| Crystal | Space group | System | Theory | Remark | Result |
|---|---|---|---|---|---|
| Zn8TeSe2S5 | C2 | - | DD-r2SCANH with spin-orbit coupling | - | smallest vertical gap relative to the band gap E_g, both from DD-r2SCANH 0.00 eV |
| rhombohedral Ni3Se2(10-11)/cubic C(111) interface | - | - | r2SCAN+rVV10 | - | shortest interfacial contact distance 1.94 Å |
| orthorhombic CoB(001)/tetragonal WO3(001) interface | - | - | r2SCAN+rVV10 | - | shortest interfacial contact distance 1.39 Å; interface dipole potential -1.09 eV |
| Cd9O2S7 | No. 115 | carriers: electrons | HSE06 with spin-orbit coupling where it matters, at 300 K | - | electron density-of-states effective mass (HSE06) 0.36 m0 |
| P63/mmc Cd(0001) on I-42m Zr3GeO8(101) | - | - | r2SCAN+rVV10 | this method failed a lab check: work of separation | work of separation per unit area 0.788 J/m^2 |
| fcc Au(111)/rhombohedral MgTiO3(0001) interface | - | - | r2SCAN+rVV10 | - | shortest interfacial contact distance 2.85 Å; interface dipole potential 0.951 eV |
| In2Se3-oct/SnS2 bilayer | - | - | r2SCAN+rVV10 | - | interlayer binding energy 12.2 meV Å⁻²; interlayer separation 3.46 Å; interface dipole energy 0.0341 eV |
| Pt(001)–ZrO2(100) (polar orthorhombic hafnia structure) interface | - | - | r2SCAN+rVV10 | this method failed a lab check: a work of adhesion's change between two substrates | interface separation energy 1.43 J/m^2; work of adhesion (capped at twice the metal surface energy) 1.43 J/m^2; Young's contact angle 115 ° |
| cubic Fe(100)/tetragonal PbClF(001) interface | - | - | r2SCAN+rVV10 | this method failed a lab check: work of separation | work of separation per unit area 0.600 J/m^2 |
| hexagonal NbN(10-10)/orthorhombic SrHfO3(010) interface | - | - | r2SCAN+rVV10 | this method failed a lab check: work of separation | work of separation per unit area 1.92 J/m^2 |
| hexagonal ZnO(10-10)/cubic ZrO2(111) interface | - | - | r2SCAN+rVV10 | - | work of separation per unit area 1.33 J/m^2; shortest interfacial contact distance 1.95 Å; interface dipole potential -0.256 eV |
| HfZr4Ta2Nb3Al30 | No. 107 | - | r2SCAN meta-GGA | - | V/N 16 A^3/atom |
| VSi2 on BeTe(001) | - | - | r2SCAN meta-GGA | - | interface energy 1.75 J/m^2 |
| film of rock-salt LiF(100) on half-Heusler TmNiSb(100) | - | - | r2SCAN+rVV10 with HSE06 band edges | 4f levels left out | ΔE_v (LiF relative to TmNiSb) -6.80 eV; ΔE_c (LiF relative to TmNiSb) 4.67 eV |
| cubic ScPt(110)/fluorite-type HgF2(110) interface | - | - | r2SCAN+rVV10 | - | shortest interfacial contact distance 1.88 Å; interface dipole potential -1.81 eV |
| C2/c MgGeO3(010) on Pbam Bi2Al4O9(100) | - | - | r2SCAN+rVV10 | - | work of separation per unit area 0.178 J/m^2; shortest interfacial contact distance 2.66 Å; interface dipole potential -0.177 eV |